Relaxed structures from a DFT study of interstitial Al at the C core of the basal 30° Shockley partial in SiC (P63mc)

They can include metastable forms and reference structures, such as a clean host or a free molecule. Learned potentials proposed many of the starting structures, and made any amorphous part.

The defect in the dipole's cell (AlC448Si448, net moment 1 μB), relaxed in r2SCAN:
897
Lattice="19.1785 -20.1684 -0.681 18.2296 20.1684 0.7312 0 0 12.3107" pbc="T T T"
Si 20.823 -2.201 0.137
C 15.364 -0.339 0.089
C 17.263 -17.958 0.19
Si 20.824 -17.332 0.19
C 20.877 -15.441 0.245
C 20.901 -5.354 0.246
Si 19.109 -4.731 0.234
C 19.058 -2.837 0.164
C 24.436 -2.801 0.188
Si 15.484 -2.225 0.2
Si 26.212 -2.137 0.199
C 15.547 -15.435 0.286
Si 19.105 -14.809 0.258
C 19.135 -12.914 0.291
C 24.49 -12.919 0.309
Si 15.581 -12.288 0.326
Si 20.919 -12.288 0.29
C 15.591 -10.404 0.327
C 20.93 -10.397 0.302
Si 17.367 -9.772 0.304
Si 22.711 -9.761 0.322
C 17.361 -7.879 0.288
C 22.707 -7.86 0.317
Si 15.581 -7.26 0.305
Si 20.92 -7.244 0.286
C 15.561 -5.374 0.279
Si 13.779 -4.745 0.322
Si 24.476 -4.696 0.28
C 13.728 -2.846 0.282
C 13.803 -12.903 0.367
Si 26.28 -12.303 0.352
C 10.257 -10.387 0.433
C 26.284 -10.401 0.38
Si 12.036 -9.77 0.381
Si 28.068 -9.768 0.445
C 12.034 -7.887 0.365
Si 10.257 -7.271 0.426
Si 26.285 -7.211 0.39
C 10.256 -5.395 0.441
C 26.283 -5.3 0.359
C 28.066 -7.857 0.474
Si 8.485 -4.766 0.516
Si 29.895 -4.7 0.542
Si 10.256 -2.274 0.503
C 10.25 -0.442 0.52
C 31.673 -5.353 0.595
C 8.491 -2.887 0.572
C 29.939 -2.803 0.603
C 3.223 -2.841 0.666
Si 5.004 -2.216 0.653
Si 31.752 -2.193 0.689
C 5.083 -0.321 0.739
Si 8.595 0.262 0.709
C 31.877 -0.298 0.836
Si 3.325 0.314 0.768
Si 35.416 0.32 0.836
Si 30.141 0.344 0.911
C 3.414 2.205 0.865
Si 7 2.809 0.923
C 8.775 2.15 0.963
C 30.2 2.242 1.026
Si 33.734 2.845 0.961
C 7.062 4.701 0.985
Si 5.281 5.349 0.957
Si 28.479 2.973 1.144
Si 10.671 5.29 1.094
Si 32.013 5.375 1.071
C 10.684 7.204 1.112
Al 11.554 0.847 1.163
C 12.484 4.713 1.232
C 28.489 4.829 1.166
Si 26.709 5.423 1.244
C 26.707 7.301 1.236
Si 12.47 7.844 1.197
Si 28.486 7.908 1.177
C 12.463 9.747 1.21
Si 24.928 10.406 1.232
C 24.931 12.289 1.229
Si 12.472 12.92 1.246
C 25.001 2.253 1.318
C 23.184 4.754 1.325
Si 16.081 5.345 1.324
Si 21.406 5.373 1.344
C 16.052 7.242 1.279
C 21.385 7.266 1.311
Si 17.829 7.874 1.303
Si 23.155 7.9 1.288
C 17.818 9.763 1.292
C 23.151 9.78 1.27
Si 14.247 10.386 1.259
Si 19.597 10.399 1.294
C 14.252 12.287 1.281
C 19.603 12.293 1.302
Si 17.827 12.914 1.309
Si 23.16 12.914 1.274
C 17.852 14.804 1.34
C 23.178 14.798 1.305
Si 16.08 15.437 1.338
Si 21.412 15.434 1.34
Si 25.077 0.353 1.439
C 14.432 2.153 1.441
C 19.714 2.213 1.429
Si 17.926 2.831 1.428
Si 23.227 2.866 1.374
C 17.868 4.722 1.357
C 16.13 17.332 1.399
Si 17.92 17.963 1.416
C 23.348 -0.298 1.528
Si 19.812 0.317 1.534
C 17.997 19.858 1.493
C 18.063 -0.326 1.573
C 19.922 -17.959 1.716
Si 18.158 -17.329 1.737
C 16.399 -2.854 1.737
C 21.736 -2.824 1.698
Si 18.155 -2.215 1.69
Si 23.506 -2.182 1.692
Si 14.492 0.257 1.657
Si 12.792 2.96 1.696
C 18.208 -15.44 1.792
Si 16.44 -14.806 1.824
Si 21.779 -14.811 1.794
C 21.811 -12.913 1.827
Si 18.247 -12.29 1.835
Si 23.598 -12.29 1.847
C 18.259 -10.403 1.841
Si 20.037 -9.768 1.838
C 20.032 -7.873 1.826
Si 18.25 -7.256 1.82
C 18.231 -5.368 1.785
C 23.585 -5.335 1.821
Si 16.446 -4.745 1.799
Si 21.786 -4.719 1.778
C 27.208 -2.722 1.818
C 16.467 -12.914 1.856
Si 12.922 -12.275 1.917
C 12.927 -10.398 1.911
C 23.606 -10.394 1.867
Si 14.704 -9.775 1.871
Si 25.39 -9.758 1.91
C 14.7 -7.888 1.854
C 25.388 -7.847 1.918
Si 12.921 -7.273 1.892
Si 23.598 -7.23 1.861
C 12.911 -5.394 1.882
Si 27.192 -4.655 1.904
Si 12.858 -2.247 1.861
C 12.802 -0.406 1.928
Si 9.365 -9.77 1.98
C 9.364 -7.893 1.97
Si 7.591 -7.27 2.03
Si 28.965 -7.225 2.031
C 28.976 -5.319 2.05
Si 11.135 -4.779 1.978
C 11.11 -2.892 2.027
C 7.599 -5.395 2.057
Si 5.837 -4.747 2.114
Si 7.647 -2.248 2.144
Si 29.052 -2.16 2.144
Si 32.581 -4.724 2.159
C 5.866 -2.855 2.176
C 32.63 -2.827 2.227
Si 2.346 -2.208 2.216
Si 34.429 -2.203 2.265
C 7.742 -0.354 2.257
C 2.417 -0.312 2.288
Si 0.662 0.318 2.312
Si 5.981 0.296 2.3
Si 27.636 0.551 2.349
C 34.516 -0.307 2.364
Si 32.758 0.328 2.401
C 6.093 2.186 2.437
Si 4.32 2.827 2.424
C 29.274 -0.294 2.455
C 32.84 2.218 2.495
C 4.377 4.72 2.482
Si 7.98 5.316 2.546
Si 9.711 2.745 2.578
Si 31.089 2.861 2.567
C 9.78 4.647 2.609
C 31.121 4.75 2.616
C 8.001 7.224 2.576
Si 9.787 7.849 2.642
C 27.62 2.37 2.707
Si 29.368 5.42 2.697
C 29.374 7.297 2.707
C 9.784 9.754 2.673
Si 11.568 10.39 2.74
C 11.55 2.045 2.83
Si 25.853 2.919 2.828
C 25.827 4.793 2.801
Si 13.405 5.327 2.805
Si 24.055 5.399 2.848
C 13.378 7.23 2.755
C 18.722 7.254 2.849
C 24.043 7.284 2.824
Si 15.157 7.865 2.807
Si 20.495 7.885 2.847
Si 25.817 7.907 2.781
C 15.145 9.757 2.804
C 20.487 9.771 2.832
C 25.815 9.782 2.764
Si 16.926 10.393 2.829
Si 22.263 10.405 2.813
C 11.569 12.297 2.769
C 16.932 12.29 2.843
C 22.269 12.294 2.815
Si 15.152 12.913 2.829
Si 20.496 12.916 2.842
C 22.363 2.23 2.932
C 15.206 4.712 2.869
C 20.531 4.735 2.895
Si 18.749 5.359 2.89
C 15.177 14.805 2.861
C 20.517 14.803 2.872
Si 18.749 15.436 2.888
C 18.793 17.33 2.945
C 26.057 -0.247 2.993
Si 22.454 0.335 3.048
C 17.079 2.201 2.991
Si 15.29 2.82 2.972
Si 20.585 2.847 2.955
C 20.71 -0.313 3.094
Si 17.194 0.303 3.109
C 19.06 -2.838 3.242
Si 20.823 -2.201 3.216
C 15.473 -0.353 3.165
C 17.262 -17.958 3.266
Si 20.821 -17.331 3.268
C 20.876 -15.441 3.323
Si 19.104 -14.809 3.336
C 20.902 -5.355 3.324
Si 19.111 -4.733 3.312
C 24.452 -2.787 3.264
Si 15.522 -2.24 3.279
Si 26.239 -2.118 3.282
C 15.547 -15.435 3.363
C 13.803 -12.904 3.445
C 19.135 -12.914 3.368
C 24.493 -12.922 3.386
Si 15.582 -12.29 3.403
Si 20.919 -12.289 3.367
C 15.593 -10.408 3.403
C 20.93 -10.398 3.38
Si 17.37 -9.776 3.382
Si 22.711 -9.762 3.4
C 12.036 -7.898 3.442
C 17.369 -7.886 3.365
C 22.707 -7.862 3.395
Si 15.591 -7.271 3.383
Si 20.92 -7.246 3.364
C 15.58 -5.391 3.357
C 26.285 -5.3 3.435
Si 13.803 -4.781 3.402
Si 24.482 -4.69 3.357
C 13.781 -2.904 3.366
C 10.255 -10.388 3.511
C 26.285 -10.403 3.457
Si 12.037 -9.778 3.458
Si 28.068 -9.768 3.522
Si 10.254 -7.294 3.5
Si 26.285 -7.211 3.467
C 10.251 -5.429 3.515
Si 11.861 0.123 3.462
C 28.067 -7.856 3.551
Si 8.481 -4.791 3.597
Si 29.894 -4.701 3.625
Si 10.245 -2.343 3.633
C 31.672 -5.353 3.674
C 8.479 -2.914 3.662
C 3.213 -2.844 3.741
C 29.935 -2.805 3.694
Si 4.989 -2.219 3.728
Si 31.747 -2.188 3.774
C 5.051 -0.324 3.805
Si 3.307 0.314 3.838
C 31.858 -0.295 3.933
Si 8.591 0.256 3.854
Si 35.416 0.32 3.913
C 3.409 2.205 3.943
Si 30.101 0.352 4.006
Si 7.016 2.804 4.009
Si 33.733 2.846 4.038
Si 5.287 5.346 4.035
C 8.802 2.137 4.063
C 30.203 2.24 4.11
C 7.071 4.696 4.064
Si 32.014 5.374 4.148
Si 7.105 7.862 4.112
C 10.227 -0.52 4.218
Si 28.474 2.929 4.231
C 28.484 4.804 4.248
Si 10.691 5.3 4.186
C 10.687 7.212 4.188
C 12.486 4.688 4.32
Si 26.711 5.417 4.322
C 26.708 7.297 4.314
Si 12.472 7.854 4.274
Si 28.485 7.908 4.255
C 12.463 9.753 4.288
C 23.15 9.779 4.347
Si 14.248 10.388 4.336
Si 24.927 10.403 4.31
C 24.93 12.285 4.308
Si 12.472 12.921 4.323
C 25.001 2.262 4.393
Si 12.584 2.792 4.37
C 17.874 4.725 4.44
C 23.183 4.755 4.403
Si 16.088 5.351 4.406
Si 21.406 5.374 4.423
C 16.055 7.246 4.359
C 21.384 7.266 4.389
Si 17.831 7.876 4.382
Si 23.154 7.899 4.365
C 17.819 9.765 4.37
Si 19.598 10.399 4.372
C 14.253 12.289 4.358
C 19.604 12.293 4.38
Si 17.828 12.914 4.387
Si 23.159 12.911 4.351
C 17.852 14.804 4.418
C 23.173 14.794 4.381
Si 16.08 15.436 4.416
Si 21.408 15.432 4.416
Si 25.117 0.37 4.501
C 14.388 2.164 4.493
C 19.726 2.214 4.515
Si 17.943 2.835 4.515
Si 23.228 2.866 4.451
C 16.13 17.331 4.476
Si 17.918 17.963 4.494
C 23.368 -0.288 4.591
Si 19.825 0.318 4.623
C 17.995 19.858 4.57
C 18.084 -0.326 4.668
Si 14.591 0.272 4.68
C 19.918 -17.96 4.793
Si 18.156 -17.329 4.814
C 16.415 -2.859 4.824
C 21.74 -2.82 4.775
Si 18.168 -2.215 4.774
Si 23.511 -2.174 4.765
C 12.913 -0.418 4.837
C 18.207 -15.44 4.87
Si 16.439 -14.806 4.902
Si 21.779 -14.81 4.872
C 16.466 -12.914 4.935
C 21.811 -12.913 4.904
Si 18.247 -12.291 4.913
Si 23.6 -12.292 4.925
C 18.259 -10.405 4.92
C 23.607 -10.395 4.944
Si 14.708 -9.783 4.949
Si 20.038 -9.769 4.917
C 14.711 -7.902 4.931
C 20.034 -7.875 4.905
Si 18.252 -7.258 4.899
Si 23.599 -7.23 4.937
C 18.236 -5.371 4.865
C 23.586 -5.335 4.895
Si 16.453 -4.751 4.88
Si 21.789 -4.717 4.855
C 27.199 -2.732 4.899
Si 12.908 -2.312 4.912
Si 12.922 -12.276 4.995
C 12.928 -10.4 4.99
Si 25.391 -9.759 4.987
C 25.389 -7.847 4.995
Si 12.934 -7.299 4.97
C 12.936 -5.436 4.958
Si 11.162 -4.853 5.038
Si 27.19 -4.658 4.982
Si 9.364 -9.772 5.061
C 9.364 -7.895 5.052
Si 7.589 -7.276 5.111
Si 28.965 -7.227 5.109
C 7.592 -5.403 5.137
C 28.974 -5.323 5.129
C 11.184 -3.022 5.054
Si 5.829 -4.754 5.191
Si 32.582 -4.725 5.236
C 5.842 -2.866 5.249
Si 7.604 -2.25 5.212
Si 29.023 -2.148 5.223
C 32.635 -2.83 5.303
Si 2.344 -2.209 5.295
Si 34.431 -2.203 5.342
C 7.611 -0.356 5.304
C 2.414 -0.313 5.368
C 34.523 -0.308 5.439
Si 0.658 0.318 5.391
Si 5.917 0.301 5.367
C 29.161 -0.263 5.516
Si 32.771 0.33 5.47
C 6.086 2.188 5.511
Si 4.317 2.832 5.5
C 32.844 2.22 5.573
Si 31.093 2.863 5.641
C 4.377 4.722 5.558
Si 7.993 5.31 5.624
Si 9.799 2.738 5.654
C 9.788 4.65 5.685
C 31.123 4.752 5.693
C 8.003 7.222 5.654
Si 9.789 7.85 5.72
C 27.591 2.374 5.781
Si 29.369 5.422 5.766
C 13.376 7.23 5.826
C 29.375 7.298 5.782
C 9.785 9.755 5.751
C 25.815 9.781 5.842
Si 11.568 10.391 5.818
C 11.569 12.298 5.847
C 10.251 -0.526 5.942
C 11.653 2.145 5.886
Si 25.839 2.93 5.903
C 15.192 4.709 5.939
C 25.822 4.799 5.881
Si 13.393 5.331 5.864
Si 24.051 5.402 5.926
C 18.723 7.255 5.929
C 24.041 7.286 5.902
Si 15.156 7.865 5.884
Si 20.495 7.885 5.926
Si 25.816 7.906 5.858
C 15.144 9.757 5.882
C 20.487 9.771 5.91
Si 16.926 10.393 5.907
Si 22.263 10.405 5.891
C 16.932 12.289 5.921
C 22.269 12.293 5.894
Si 15.153 12.913 5.908
Si 20.496 12.915 5.92
C 15.178 14.805 5.939
C 22.368 2.23 6.014
Si 15.258 2.817 6.029
Si 20.589 2.848 6.038
C 20.532 4.736 5.976
Si 18.751 5.36 5.972
C 20.516 14.802 5.951
Si 18.748 15.435 5.967
C 18.791 17.33 6.024
C 25.951 -0.285 6.05
Si 22.468 0.336 6.122
Si 27.591 0.555 6.144
C 17.056 2.202 6.059
C 15.458 -0.347 6.243
C 20.722 -0.312 6.178
Si 11.892 0.255 6.19
Si 17.188 0.305 6.191
C 17.261 -17.958 6.345
Si 20.818 -17.331 6.344
C 19.066 -2.837 6.326
C 24.435 -2.8 6.344
Si 20.829 -2.2 6.297
C 15.546 -15.435 6.442
C 20.875 -15.44 6.4
Si 19.104 -14.808 6.413
C 19.135 -12.914 6.446
Si 20.919 -12.289 6.445
C 17.369 -7.886 6.444
Si 20.921 -7.245 6.441
C 15.58 -5.391 6.436
C 20.904 -5.355 6.402
Si 19.114 -4.733 6.392
Si 24.476 -4.696 6.435
C 13.783 -2.901 6.443
Si 15.525 -2.237 6.358
Si 26.211 -2.137 6.354
C 13.802 -12.904 6.524
C 24.495 -12.925 6.464
Si 15.581 -12.29 6.483
C 15.593 -10.408 6.485
C 20.93 -10.398 6.458
C 26.285 -10.403 6.534
Si 12.036 -9.778 6.538
Si 17.37 -9.776 6.46
Si 22.712 -9.762 6.477
C 12.034 -7.899 6.521
C 22.708 -7.861 6.473
Si 15.59 -7.272 6.461
Si 26.285 -7.211 6.545
C 26.282 -5.3 6.514
Si 13.802 -4.784 6.478
Si 10.263 -2.331 6.519
C 10.255 -10.39 6.591
Si 28.068 -9.768 6.601
C 28.066 -7.856 6.629
Si 10.254 -7.29 6.584
C 10.252 -5.421 6.592
Si 8.483 -4.783 6.664
Si 29.895 -4.7 6.698
C 8.491 -2.904 6.705
C 31.673 -5.353 6.751
C 3.212 -2.845 6.822
C 29.94 -2.803 6.759
Si 4.987 -2.22 6.807
Si 31.752 -2.193 6.845
Si 8.653 0.243 6.755
C 5.042 -0.326 6.891
Si 3.302 0.314 6.924
C 31.878 -0.298 6.992
Si 35.414 0.32 6.993
C 3.404 2.205 7.016
Si 30.141 0.344 7.066
C 8.837 2.114 7.11
Si 7.034 2.789 7.073
Si 33.733 2.845 7.117
C 7.079 4.686 7.138
Si 5.291 5.34 7.111
C 30.2 2.242 7.182
Si 32.013 5.374 7.227
Si 7.106 7.862 7.188
Si 28.479 2.973 7.3
C 28.489 4.829 7.322
Si 10.693 5.301 7.257
C 10.686 7.213 7.267
Si 28.486 7.906 7.333
Si 12.544 2.81 7.431
C 12.499 4.695 7.384
Si 26.709 5.422 7.4
C 16.051 7.242 7.436
C 26.707 7.299 7.392
Si 12.471 7.85 7.352
Si 23.154 7.899 7.444
C 12.464 9.75 7.366
C 17.817 9.763 7.448
C 23.15 9.779 7.426
Si 14.248 10.387 7.415
Si 24.927 10.403 7.39
C 14.253 12.288 7.436
C 24.93 12.285 7.389
Si 12.472 12.921 7.401
Si 23.159 12.911 7.431
C 25.002 2.253 7.475
Si 23.229 2.866 7.533
C 17.865 4.724 7.517
C 23.184 4.754 7.482
Si 16.075 5.344 7.482
Si 21.407 5.374 7.503
C 21.385 7.266 7.468
Si 17.828 7.874 7.46
Si 19.597 10.399 7.45
C 19.603 12.292 7.458
Si 17.827 12.914 7.465
C 17.851 14.803 7.496
C 23.173 14.793 7.462
Si 16.08 15.436 7.494
Si 21.408 15.431 7.496
Si 25.079 0.353 7.597
C 14.356 2.186 7.56
C 19.711 2.215 7.591
Si 17.921 2.834 7.591
C 16.129 17.332 7.556
Si 17.918 17.963 7.573
C 12.777 -0.383 7.718
C 18.07 -0.324 7.749
C 23.35 -0.297 7.689
Si 14.516 0.291 7.725
Si 19.817 0.319 7.703
C 17.994 19.858 7.651
Si 23.507 -2.182 7.85
C 19.92 -17.959 7.871
Si 18.157 -17.329 7.892
C 18.207 -15.44 7.947
Si 21.779 -14.812 7.947
C 18.233 -5.369 7.943
Si 21.787 -4.719 7.935
C 16.409 -2.853 7.904
C 21.738 -2.824 7.858
Si 18.163 -2.213 7.854
Si 16.44 -14.806 7.98
C 16.467 -12.914 8.013
C 21.811 -12.914 7.981
Si 18.247 -12.291 7.991
Si 23.598 -12.291 8.001
C 18.259 -10.404 7.998
C 23.607 -10.394 8.021
Si 14.703 -9.775 8.027
Si 20.037 -9.769 7.994
C 14.699 -7.888 8.009
C 20.033 -7.873 7.982
Si 12.918 -7.275 8.047
Si 18.251 -7.256 7.977
Si 23.599 -7.23 8.016
C 12.907 -5.396 8.032
C 23.586 -5.335 7.977
Si 16.45 -4.746 7.959
C 27.208 -2.722 7.973
Si 12.866 -2.265 7.951
Si 12.921 -12.275 8.074
C 12.927 -10.398 8.069
Si 9.365 -9.769 8.14
Si 25.391 -9.758 8.064
C 9.364 -7.891 8.132
C 25.388 -7.847 8.073
Si 11.131 -4.769 8.106
Si 27.192 -4.655 8.059
C 11.105 -2.863 8.104
Si 7.592 -7.268 8.189
Si 28.965 -7.225 8.186
C 7.6 -5.39 8.214
C 28.976 -5.319 8.205
Si 5.837 -4.747 8.267
Si 32.581 -4.724 8.314
C 5.866 -2.856 8.32
Si 7.645 -2.247 8.272
Si 29.052 -2.16 8.3
C 7.74 -0.357 8.319
C 32.63 -2.827 8.383
Si 2.345 -2.208 8.374
Si 34.429 -2.203 8.422
C 2.413 -0.313 8.449
Si 5.979 0.293 8.412
C 34.516 -0.307 8.521
Si 0.659 0.318 8.471
Si 27.637 0.551 8.505
C 29.274 -0.294 8.611
Si 32.758 0.328 8.558
C 6.088 2.183 8.57
Si 4.318 2.826 8.568
C 4.378 4.718 8.633
C 32.84 2.218 8.651
Si 9.77 2.733 8.716
Si 31.089 2.861 8.723
Si 7.989 5.313 8.7
C 8.001 7.225 8.731
C 9.782 4.651 8.756
C 31.121 4.75 8.772
Si 9.787 7.85 8.797
C 9.784 9.755 8.828
C 11.625 2.163 8.918
C 27.621 2.37 8.863
Si 13.385 5.319 8.944
Si 29.368 5.42 8.853
C 13.37 7.223 8.908
C 29.374 7.297 8.864
Si 25.818 7.908 8.937
C 25.816 9.782 8.921
Si 11.568 10.39 8.896
C 11.569 12.298 8.925
Si 25.854 2.92 8.984
C 15.182 4.706 9.021
C 25.828 4.793 8.957
Si 18.746 5.359 9.048
Si 24.056 5.4 9.004
C 18.721 7.254 9.006
C 24.044 7.285 8.98
Si 15.151 7.86 8.963
Si 20.494 7.885 9.004
C 15.142 9.754 8.96
C 20.486 9.771 8.988
Si 16.924 10.392 8.984
Si 22.263 10.405 8.97
C 16.931 12.289 8.999
C 22.268 12.294 8.973
Si 15.152 12.913 8.985
Si 20.495 12.916 8.999
C 15.177 14.805 9.017
C 20.517 14.802 9.03
Si 18.748 15.435 9.045
C 26.059 -0.247 9.15
Si 11.861 0.285 9.11
C 17.029 2.202 9.138
C 22.36 2.23 9.09
Si 15.223 2.815 9.109
Si 20.581 2.847 9.113
C 20.528 4.736 9.053
C 18.793 17.329 9.102
Si 22.452 0.335 9.208
C 15.387 -0.333 9.308
C 20.707 -0.313 9.258
Si 17.142 0.305 9.261
C 17.263 -17.958 9.423
Si 20.824 -17.332 9.421
C 19.059 -2.837 9.405
C 24.453 -2.788 9.421
Si 15.494 -2.225 9.426
Si 20.822 -2.201 9.376
Si 26.24 -2.118 9.438
C 15.547 -15.435 9.519
C 20.877 -15.441 9.477
Si 19.105 -14.809 9.491
C 19.135 -12.914 9.524
C 24.489 -12.918 9.541
Si 20.919 -12.289 9.522
C 20.93 -10.398 9.535
Si 17.368 -9.774 9.538
C 17.364 -7.882 9.521
Si 15.585 -7.264 9.538
Si 20.92 -7.245 9.52
C 15.568 -5.383 9.511
C 20.901 -5.355 9.481
Si 13.789 -4.764 9.548
Si 19.11 -4.731 9.471
Si 24.482 -4.69 9.513
C 13.751 -2.882 9.495
C 13.803 -12.903 9.601
Si 15.582 -12.288 9.56
Si 26.28 -12.303 9.583
C 15.591 -10.404 9.561
C 26.284 -10.401 9.612
Si 12.036 -9.77 9.615
Si 22.711 -9.762 9.554
C 12.033 -7.887 9.599
C 22.706 -7.862 9.551
Si 26.286 -7.211 9.622
C 26.285 -5.3 9.59
C 10.256 -10.385 9.669
Si 28.068 -9.768 9.678
C 28.067 -7.857 9.706
Si 10.257 -7.269 9.656
C 10.256 -5.391 9.665
Si 8.486 -4.763 9.746
Si 10.25 -2.27 9.696
C 10.264 -0.395 9.75
C 31.672 -5.353 9.829
Si 29.894 -4.702 9.78
C 8.491 -2.878 9.796
C 29.935 -2.805 9.849
C 3.222 -2.841 9.897
Si 5.003 -2.217 9.881
Si 31.747 -2.189 9.93
Si 8.577 0.284 9.895
C 5.079 -0.322 9.95
Si 3.323 0.313 9.991
C 31.858 -0.295 10.088
Si 35.417 0.32 10.07
C 3.413 2.204 10.093
Si 6.992 2.814 10.136
Si 30.101 0.352 10.161
C 8.75 2.16 10.161
Si 33.734 2.845 10.194
C 7.06 4.705 10.213
Si 5.282 5.35 10.187
C 30.203 2.24 10.266
Si 10.68 5.297 10.334
Si 32.014 5.375 10.304
C 10.682 7.211 10.345
Si 28.474 2.929 10.387
C 28.485 4.804 10.403
Si 12.467 7.849 10.429
Si 28.486 7.91 10.411
C 12.462 9.749 10.444
C 25.001 2.262 10.548
Si 12.476 2.766 10.522
C 12.477 4.669 10.469
Si 26.712 5.418 10.478
C 16.05 7.239 10.514
C 21.385 7.266 10.545
C 26.709 7.298 10.469
Si 17.827 7.873 10.537
Si 23.155 7.9 10.52
C 17.817 9.763 10.526
C 23.151 9.78 10.503
Si 14.247 10.386 10.492
Si 19.596 10.399 10.528
Si 24.928 10.407 10.467
C 14.252 12.287 10.514
C 19.603 12.292 10.536
C 24.931 12.29 10.465
Si 12.472 12.92 10.479
Si 17.827 12.913 10.543
Si 23.16 12.914 10.508
C 23.177 14.798 10.538
Si 23.228 2.867 10.606
C 17.863 4.721 10.593
C 23.184 4.755 10.558
Si 16.073 5.342 10.558
Si 21.406 5.374 10.578
C 17.852 14.803 10.574
Si 16.08 15.436 10.572
Si 21.412 15.434 10.572
C 16.131 17.332 10.633
C 12.746 -0.389 10.744
C 23.369 -0.289 10.747
Si 25.117 0.37 10.656
C 14.311 2.185 10.657
C 19.705 2.213 10.665
Si 17.916 2.831 10.663
Si 17.92 17.963 10.651
C 17.997 19.858 10.729
C 18.041 -0.325 10.82
Si 14.448 0.292 10.832
Si 19.798 0.317 10.776
C 19.924 -17.96 10.949
C 21.741 -2.821 10.931
Si 18.146 -2.213 10.928
Si 23.511 -2.174 10.921
Si 18.159 -17.33 10.97
C 18.208 -15.44 11.025
Si 21.778 -14.81 11.026
C 18.225 -5.366 11.02
Si 16.439 -4.74 11.035
Si 21.788 -4.717 11.011
C 16.386 -2.846 10.976
Si 12.851 -2.246 11.023
Si 16.44 -14.806 11.058
C 16.467 -12.913 11.09
C 21.81 -12.912 11.059
Si 18.247 -12.29 11.068
Si 23.597 -12.289 11.079
C 12.927 -10.394 11.145
C 18.258 -10.402 11.075
C 23.606 -10.393 11.1
Si 14.703 -9.773 11.105
Si 20.036 -9.768 11.072
Si 25.391 -9.758 11.142
C 14.699 -7.886 11.086
C 20.03 -7.872 11.06
Si 12.922 -7.268 11.126
Si 18.247 -7.254 11.054
Si 23.599 -7.23 11.092
C 12.912 -5.391 11.111
C 23.586 -5.335 11.051
Si 27.19 -4.659 11.137
C 27.2 -2.732 11.054
Si 12.922 -12.272 11.15
Si 9.367 -9.762 11.216
C 9.368 -7.88 11.206
C 25.389 -7.846 11.151
Si 11.137 -4.774 11.197
C 11.115 -2.903 11.218
Si 7.593 -7.263 11.264
Si 28.965 -7.227 11.265
C 7.601 -5.385 11.29
C 28.974 -5.323 11.284
Si 5.838 -4.744 11.346
Si 11.076 0.138 11.323
Si 32.582 -4.726 11.391
C 5.865 -2.855 11.404
Si 7.637 -2.231 11.367
Si 29.023 -2.149 11.379
C 7.69 -0.338 11.443
C 32.635 -2.83 11.458
Si 2.353 -2.207 11.45
Si 34.431 -2.203 11.498
C 2.431 -0.312 11.524
Si 0.668 0.318 11.547
Si 5.962 0.303 11.511
C 34.523 -0.308 11.595
Si 32.771 0.33 11.626
C 29.161 -0.263 11.672
C 6.085 2.194 11.657
C 32.844 2.22 11.728
Si 4.317 2.832 11.652
C 4.375 4.723 11.712
C 11.372 1.977 11.801
Si 9.674 2.755 11.756
Si 31.093 2.864 11.797
C 9.758 4.66 11.834
C 31.123 4.752 11.849
Si 7.973 5.323 11.777
C 7.995 7.23 11.809
C 27.591 2.374 11.936
Si 29.369 5.423 11.922
C 29.375 7.299 11.938
Si 9.785 7.848 11.875
C 9.784 9.754 11.907
C 25.822 4.8 12.036
Si 13.387 5.316 12.003
C 13.37 7.219 11.982
Si 15.152 7.86 12.039
Si 25.818 7.909 12.014
C 15.142 9.754 12.037
C 25.817 9.785 11.997
Si 11.567 10.389 11.974
Si 22.263 10.406 12.047
C 11.569 12.296 12.003
C 22.269 12.295 12.05
Si 25.839 2.93 12.058
C 15.182 4.701 12.101
C 20.53 4.735 12.127
Si 18.748 5.358 12.122
Si 24.052 5.403 12.081
C 18.722 7.253 12.083
C 24.043 7.288 12.057
Si 20.495 7.885 12.081
C 20.487 9.771 12.065
Si 16.924 10.391 12.062
C 16.931 12.288 12.076
Si 15.152 12.912 12.063
Si 20.496 12.917 12.075
C 15.178 14.804 12.095
C 20.519 14.804 12.106
Si 18.75 15.436 12.122
C 25.951 -0.285 12.205
C 17.034 2.2 12.212
C 22.364 2.23 12.165
Si 15.235 2.809 12.172
Si 20.583 2.846 12.187
C 18.797 17.331 12.179
C 20.713 -0.313 12.324
Si 17.128 0.303 12.342
Si 22.462 0.335 12.272
Si 27.591 0.555 12.298
